[r²SCAN+rVV10 on rev-vdW-DF2 geometries] alpha-phase Al₂O₃ with a clean exposed (0001) plane, ordered monolayer of the thiol C11H25NS (R-SH → RS* + H*, R = 11-aminoundecyl, H* on a surface anion), 5.11 × 10¹⁴ molecules/cm², 1 per cell (remark: not checked against measurements): reaction energy per molecule (from the uncoated surface and the gas, negative if favourable) = -2.42 eV
[r²SCAN ΔSCF] InGaZnO₄ in a low-density amorphous state at 5.53 g/cm³, Ga atom (neighbours O at 1.88, 1.89, 1.92, 1.95 and 2.00 Å; nearest metal In at 2.90 Å), non-defective cell, melt-quench realization 3 (remark: not checked against measurements; a learned potential made the glass): core-level Ga 2p binding-energy shift (relative to its element's mean in the defect-free film) = 0.14 eV